Task: estimate the DFT (PBEsol) result for trigonal Ba₅Sb₄Te₃ (P-3m1).
Answer: E_form -1.2 eV atom⁻¹

Q: What does DFT (LDA) give for orthorhombic Zn₅Ag₂Ni (Amm2)?
A: The E_form is -0.1 eV atom⁻¹.

Q: What does r2SCAN+U+rVV10 give for trigonal Mn₆Co₁₅Ag₇Ca₄O₄₂ (P3)?
A: The E_form is -1.4 eV atom⁻¹.

Task: estimate the hybrid DFT (HSE06) result for orthorhombic CaSr₃Ba₂Si₂O₁₀ (Pmc2₁).
Answer: E_form -3.0 eV atom⁻¹

Task: estimate the DFT (r2SCAN) result for NaP (P212121) (no spin).
Answer: E_form -0.5 eV atom⁻¹

Task: estimate the r2SCAN+rVV10 result for trigonal In₂CdAs₂Te (P3m1).
Answer: E_form -0.4 eV atom⁻¹

Q: What does DFT (r2SCAN) give for tetragonal Y₄SbTe₄ (I4/m)?
A: The E_form is -1.5 eV atom⁻¹.

Task: estimate the DFT (r2SCAN) result for tetragonal Ni₁₉Ta₄Ti₃Te₂ (P-4m2).
Answer: E_form -0.4 eV atom⁻¹

Q: What does DFT (r2SCAN) give for monoclinic Nb₆Ca₅NaO₁₉ (P2₁)?
A: The E_form is -3.1 eV atom⁻¹.

Task: estimate the DFT (r2SCAN) result for trigonal HfMgN₂ (P3m1).
Answer: E_form -1.6 eV atom⁻¹

Task: estimate the vdW-DF-cx result for Sc4O4(OH)2S (R-3m).
Answer: E_form -2.9 eV atom⁻¹

Q: What does hybrid DFT (HSE06) give for trigonal Zn₃Ag₂SiO₆ (P31m)?
A: The E_form is -1.5 eV atom⁻¹.